We ran r2SCAN-L on CoHf2Zr (Cmc21) (-2.4% uniaxial strain along [100], other dimensions held) and found that its electronic density of states near the Fermi level (within about 0.2 eV) is 1.164 states/eV per atom.
When AuBa (Pm-3m) is calculated with DFT (PBEsol), the electronic density of states near the Fermi level (within about 0.2 eV) is 0.799 states/eV per atom, the mean carrier speed at the Fermi energy is 6.243 10⁵ m/s, the Voigt–Reuss–Hill shear modulus is 16.38 GPa, the VRH Young's modulus is 43.21 GPa, the energy relative to the Pnma phase is 37.40 meV per atom and the Voigt-Reuss-Hill Poisson ratio ν_VRH is 0.319.
When ScTiPt (P-62m) is calculated with r2SCAN+rVV10, the electronic density of states near the Fermi level (within about 0.2 eV) is 0.583 states/eV per atom.
When Hf2Ge (I4/mcm) (-0.8% biaxial strain in the (110) plane) is calculated with DFT (PBEsol), the electronic density of states near the Fermi level (within about 0.2 eV) is 0.406 states/eV per atom, the energy difference ΔE with respect to the unstrained lattice is 2.234 meV per atom and the average in-plane normal stress (+ tensile, − compressive) is -2.383 GPa.
When GeSn3 (I-42d) is calculated with rVV10, the electronic density of states near the Fermi level (within about 0.2 eV) is 0.542 states/eV per atom.
When BrCe2ClSe2 (P-4m2) (+2% uniaxial strain along [001]) is calculated with PBEsol+SOC, the electronic density of states near the Fermi level (within about 0.2 eV) is 2.759 states/eV per atom, the largest on-site spin moment is 0.872 Bohr magnetons and the maximum on-site orbital magnetic moment (absolute value) is 1.067 Bohr magnetons.
We ran r2SCAN meta-GGA on Co5Ni2 (I4/mmm) (at 2 GPa) and found that its electronic density of states near the Fermi level (within about 0.2 eV) is 0.819 states/eV per atom, its spin polarization P close to the Fermi level is -66.45 % and its largest on-site spin moment is 1.890 Bohr magnetons.
We ran DFT-LDA on Al3Ga2NSb4 (R3m) and found that its electronic density of states near the Fermi level (within about 0.2 eV) is 0.131 states/eV per atom.